a single Mn adatom on clean Ge(100)-p(2×2) with buckled dimers (including any reaction with the surface) was studied in rev-vdW-DF2 (remark: the same calculation in r2SCAN+rVV10 missed its lab check; an atom lies within the surface; it reacts with the surface, and a lower structure may well be missing), where its binding energy against the free atom (positive if bound) equals 2.66 eV.
Within r2SCAN+rVV10, a single In adatom on Ru(0001), with a quarter layer of O in hcp hollows (2×2) (unreacted with the surface) (remark: this method missed its lab check; the slab's magnetism may be an artefact) is found to have a binding energy against the free atom (positive if bound) of 3.14 eV.
a single Nb adatom on bare TiN(100) (unreacted with the surface) was studied in RPBE (remark: the same calculation in r2SCAN+rVV10 missed its lab check), where its binding energy against the free atom (positive if bound) equals 2.84 eV.
Within HSE06+D3(BJ)//r2SCAN+rVV10, a single Rh adatom on Si(100)-(2×1), with one NH2 and one H on each dimer, and every NH2 on the same side of the row (including any reaction with the surface) (remark: the same calculation in r2SCAN+rVV10 missed its lab check; may include a change of the surface itself; an atom lies within the surface; it reacts with the surface, and a lower structure may well be missing) is found to have a binding energy against the free atom (positive if bound) of 4.53 eV.
Within HSE06+D3(BJ)//r2SCAN+rVV10, a single W adatom on hydroxylated α-Al2O3(0001), with 15.3 bridging OH per nm² (unreacted with the surface) (remark: the same calculation in r2SCAN+rVV10 missed its lab check) is found to have a binding energy against the free atom (positive if bound) of 1.10 eV.
a single Au adatom on a WS$_2$ monolayer (unreacted with the surface) was studied in HSE06+D3(BJ)//r2SCAN+rVV10 (remark: the same calculation in r2SCAN+rVV10 missed its lab check), where its binding energy against the free atom (positive if bound) equals 0.89 eV.
a single Ru adatom on α-cristobalite SiO2(101) with 4.9 single silanols per nm² (unreacted with the surface) was studied in DFT-PBEsol (remark: the same calculation in r2SCAN+rVV10 missed its lab check; may include a change of the surface itself; rests on an intact structure that is metastable against reacting with the surface), where its binding energy against the free atom (positive if bound) equals 1.25 eV.
a single Mo adatom on monolayer h-BN (unreacted with the surface) was studied in r2SCAN+rVV10 (remark: this method missed its lab check), where its binding energy against the free atom (positive if bound) equals 0.25 eV.
a single Sb adatom on bare tetragonal W2N(001), of the β-Mo2N type (unreacted with the surface) was studied in RPBE (remark: the same calculation in r2SCAN+rVV10 missed its lab check; the surface is metastable, as it has a lower form), where its binding energy against the free atom (positive if bound) equals 4.19 eV.
a single Pd adatom on a MoS$_2$ monolayer (unreacted with the surface) was studied in HSE06+D3(BJ)//r2SCAN+rVV10 (remark: the same calculation in r2SCAN+rVV10 missed its lab check), where its binding energy against the free atom (positive if bound) equals 2.28 eV.
a single Al adatom on Ag(111) (unreacted with the surface) was studied in r2SCAN+rVV10 (remark: this method missed its lab check), where its binding energy against the free atom (positive if bound) equals 2.64 eV.
Within r2SCAN+rVV10, a single Ir adatom on a MoSe$_2$ monolayer (unreacted with the surface) (remark: this method missed its lab check; rests on an intact structure that is metastable against reacting with the surface) is found to have a binding energy against the free atom (positive if bound) of 2.89 eV.